compound, theory, remark, result
amorphous FeSiB (atomic ratio Fe:Si:B = 81:6:13), r2SCAN meta-GGA, a learned potential made the glass, modulus of elasticity 144.501 GPa
amorphous CoB (atomic ratio Co:B = 81:19), r2SCAN meta-GGA, a learned potential made the glass, modulus of elasticity 167.003 GPa
amorphous FeZr (atomic ratio Fe:Zr = 87:13), r2SCAN meta-GGA, a learned potential made the glass, modulus of elasticity 102.500 GPa; mean coordination by solid-angle shells 12.585; mean bond length by solid-angle shells 2.669 Å
amorphous ZrCaHfCu (atomic ratio Zr:Ca:Hf:Cu = 41:27:23:9), r2SCAN meta-GGA, a learned potential made the glass; the density missed its lab check, modulus of elasticity 39.486 GPa; mean coordination by solid-angle shells 11.883; mean bond length by solid-angle shells 3.303 Å
amorphous TiTaB (atomic ratio Ti:Ta:B = 49:20:31), r2SCAN meta-GGA, a learned potential made the glass; the density missed its lab check, modulus of elasticity 141.019 GPa; mean coordination by solid-angle shells 11.570; mean bond length by solid-angle shells 2.686 Å
amorphous Co9Hf, r2SCAN meta-GGA, a learned potential made the glass; the density missed its lab check, modulus of elasticity 123.329 GPa; mean coordination by solid-angle shells 12.460; mean bond length by solid-angle shells 2.564 Å
amorphous CoB (atomic ratio Co:B = 86:14), r2SCAN meta-GGA, a learned potential made the glass, modulus of elasticity 137.047 GPa
amorphous Co90Zr10, r2SCAN meta-GGA, a learned potential made the glass; the density missed its lab check, modulus of elasticity 127.303 GPa; mean coordination by solid-angle shells 12.520; mean bond length by solid-angle shells 2.578 Å